Calculations on NH3* → NH2* + H* on Ir(111) precovered with 2.9 CH2CHCH2/nm² (A = 1.03 nm²) with RPBE//rev-vdW-DF2 yield a reverse Ea relative to isolated adsorbed products of 0.98 eV, a transition-state energy referenced to the vapour-phase reactant of 1.26 eV and a change in transition-state energy from the clean surface, with both energies relative to the gas of 0.61 eV.

Calculations on the surface reaction Co(CO)3(a) → Co(CO)2(a) + CO(a) on Si-terminated CoSi2(111) with Co preadsorbed at 2.7 atoms nm⁻² (A = 1.12 nm²) with RPBE//rev-vdW-DF2 (remark: the program warned about an electronic state) yield a reverse Ea relative to isolated adsorbed products of 0.41 eV.

Calculations on HCOOH* → HCO* + OH* on CH2CHCH2-precovered Ru(0001) (2.9 CH2CHCH2/nm²) (A = 1.02 nm²) with RPBE//rev-vdW-DF2 (remark: an adsorbed state may be short-lived) yield a reverse Ea relative to isolated adsorbed products of 0.40 eV.

With rev-vdW-DF2, we obtain for dissociation of adsorbed Si3H8 into SiH3SiH2SiH2* and H* on Si-terminated TaSi2(10-12) bearing 3.9 N(CH3)2 per nm² (A = 1.53 nm²) (remark: this method missed its lab check on clean surfaces' barriers; the surface itself rearranges; the layer rearranges into a higher form than its reference, and a lower one may exist; an adsorbed state may be short-lived) a reverse Ea relative to isolated adsorbed products of 0.83 eV.

With r²SCAN+rVV10//rev-vdW-DF2, we obtain for the reaction SiH4* → SiH3* + H* on Mo(321) precovered with 1.8 acac per nm² (1.67 nm² cell, acac: acetylacetonate) (remark: the same calculation in rev-vdW-DF2 missed its lab check on clean surfaces' barriers; the layer has a lower arrangement that the search missed) a reverse Ea relative to isolated adsorbed products of 2.07 eV and a transition-state energy referenced to the vapour-phase reactant of -1.93 eV.

With rev-vdW-DF2, we obtain for the reaction Al(hfac)* → Al* + hfac* on Al-terminated θ-CuAl2(001) precovered with 8.2 F per nm² (1.83 nm² cell, hfac: hexafluoroacetylacetonate) (remark: this method missed its lab check on clean surfaces' barriers; the surface itself rearranges; the layer rearranges into a lower form than its reference; an adsorbed state may be short-lived; the barrier may be too high, as the path starts above the reactants' lowest state; the layer rearranges into a higher form than its reference, and a lower one may exist; may include a further rebuilding of the surface) a reverse Ea relative to isolated adsorbed products of 1.43 eV.

Calculations on the dissociation of adsorbed Si2H6 into adsorbed SiH3SiH2 and H on Br-covered, Si-terminated tetragonal MoSi2(112) (6.5 Br nm⁻²) (A = 1.24 nm²) with RPBE//rev-vdW-DF2 (remark: the surface itself rearranges; the layer rearranges into a higher form than its reference, and a lower one may exist; the layer has a lower arrangement that the search missed) yield a reverse Ea relative to isolated adsorbed products of 1.18 eV.

With rev-vdW-DF2, we obtain for the reaction SiH3Cl* → SiH3* + Cl* on Si-terminated PtSi(011) (axes b < a < c) precovered with 15.8 Si per nm² (1.58 nm² cell) (remark: this method missed its lab check on clean surfaces' barriers; the surface itself rearranges; the layer rearranges into a lower form than its reference; the search may have missed a lower arrangement of the layer) a reverse Ea relative to isolated adsorbed products of 1.75 eV.

With r²SCAN+rVV10//rev-vdW-DF2, we obtain for dissociation of adsorbed TaBr into adsorbed Ta and Br on Al-terminated Al3Ta(110) precovered with 6.5 Al per nm² (A = 1.4 nm²) (remark: the same calculation in rev-vdW-DF2 missed its lab check on clean surfaces' barriers; an adsorbed state may be short-lived; the barrier may be too high, as the path starts above the reactants' lowest state; the surface itself rearranges) a reverse Ea relative to isolated adsorbed products of 0.23 eV.

With RPBE//rev-vdW-DF2, we obtain for the reaction SiH3CH3* → CH3* + SiH3* on Co/Si-terminated CoSi(100) precovered with 0.6 iPr-dad per nm² (1.56 nm² cell, iPr-dad: 1,4-diisopropyl-1,4-diazabutadiene) (remark: the barrier may be too high, as the path starts above the reactants' lowest state) a reverse Ea relative to isolated adsorbed products of 1.20 eV and a transition-state energy referenced to the vapour-phase reactant of 0.78 eV.

With rev-vdW-DF2, we obtain for the elementary step H2* → 2 H* on the Si-terminated (112) surface of tetragonal WSi2 bearing 8.0 preadsorbed Cl per nm² (A = 1.24 nm²) (remark: this method missed its lab check on clean surfaces' barriers; the surface itself rearranges; the layer rearranges into a lower form than its reference; the layer has a lower arrangement that the search missed; may include a further rebuilding of the surface; the products may have a lower form, or attract; the saddle is mainly another motion than the bond's breaking) a reverse Ea relative to isolated adsorbed products of 0.38 eV.

With RPBE//rev-vdW-DF2, we obtain for the reaction HI* → H* + I* on Ru/Si-terminated CsCl-type RuSi(110) precovered with 5.1 I per nm² (0.97 nm² cell) (remark: the layer rearranges into a higher form than its reference, and a lower one may exist) a reverse Ea relative to isolated adsorbed products of 0.50 eV.